MACE-MPA-0 (machine-learned potential) run on Hf3Si3N8 (P-6) finished: atomic volume = 13.4 Å³ per atom
SCAN run on AgTi2 (I4/mmm), pressurized to 1.5 GPa finished: density of states within about 0.2 eV of the Fermi energy = 0.627 states/eV per atom, mean magnitude of the group velocity on the Fermi surface = 3.621 10⁵ m/s
PET-OMat-S+D3(BJ) (machine-learned potential) run on AlGaPSb (Pmm2) finished: enthalpy of formation = -0.22 eV atom⁻¹
LDA run on CoFe3 (Cmmm), uniaxial strain ε = -0.75% along [001] finished: density of states within about 0.2 eV of the Fermi energy = 1.373 states/eV per atom, mean magnitude of the group velocity on the Fermi surface = 2.708 10⁵ m/s, spin polarization P close to the Fermi level = -7.58 %, highest spin magnetic moment among all atomic sites = 2.106 Bohr magnetons, strain energy Es = 0.609 meV atom⁻¹, uniaxial stress (+ tensile, − compressive) = -1.967 GPa
r²SCAN+rVV10 run on Nb2CN (P4/mmm), +3% shear deformation between [001] and [110] (remark: doubtful: the differences between the cells may be largely numerical noise or rounding) finished: density of states within about 0.2 eV of the Fermi energy = 0.433 states/eV per atom
LDA run on VMnSr2O6 (P4/mmm) finished: net magnetic moment μ = 0.27 μB per atom
r2SCAN run on TiHfSr2O6 (P4/mmm), +1% [100] uniaxial strain, lateral dimensions fixed finished: electron band mass = 0.75 m0
PW91 run on W2S3Se, two-dimensional structure, uniaxial strain εxx = +1.5%, x ∥ shortest lattice vector (remark: doubtful) finished: ionization energy = 5.46 eV